Calculated properties

Compound	System	Method	Remark	d_min(Hf_molecule–O_inhibitor) [Å]	Hf height of the precursor above the pristine layer's top heavy atom [Å]	net charge of the adsorbed molecule by Bader charge analysis [e]
amorphous HfO2 with 6.7 OH per nm²	HfI4 adsorbed on a full inhibitor layer of acetic acid (bound by AcOH + OH* → C2H3O2* + H2O; 6.7 per nm²), less one molecule per cell,, 1.19 nm² cell	r²SCAN+rVV10	one patch of a glass that a learned potential made	2.08	0.3	0.00
amorphous WO₃ with an OH density of 4.1 nm⁻², as a model of native W oxide	HfCl4 adsorbed on a full inhibitor layer of trimethoxy(propyl)silane (bound by Si(nPr)(OMe)3 + H* → SiC5H13O2* + CH4O; 2.0 per nm²), 1.46 nm² supercell	r²SCAN+rVV10	one patch of a glass that a learned potential made	2.19	-0.7	-0.07